Simulation summary

transition-state theory on optB88-vdW//r2SCAN+rVV10 run on clean ruthenium (0001) surface, reaction HfCl4 → HfCl3* + Cl* at a full inhibitor layer of ethanol (bound by EtOH → C2H5O* + ½ H2; 5.7 per nm²), lateral cell area 1.57 nm², under 10 Pa of gas (remark: not checked against measurements; a higher saddle may lie on the way; from a constrained structure, not a true saddle; the inhibitors move aside, over an unknown barrier; the top may be a constrained point on the way into the layer; with estimated vibrations) finished: log10(k/s⁻¹) from the adsorbed state at 250 °C = 8.1
transition-state theory on ωB97M-V//r2SCAN+rVV10 run on model SiOCH: methylated a-SiO2, 2.8 Si-CH3 nm⁻², 1.4 OH nm⁻², reaction butanal → C4H8O(CH3)* (in which the surface's Si-C bond parts, with what it took from the surface in brackets), lateral cell area 1.45 nm², under 10 Pa of gas (remark: r2SCAN+rVV10 missed its lab check on sticking probabilities; one patch of a glass that a learned potential made; the slab may have a lower form; with estimated vibrations) finished: log10(k/s⁻¹) from the adsorbed state at 250 °C = -15.2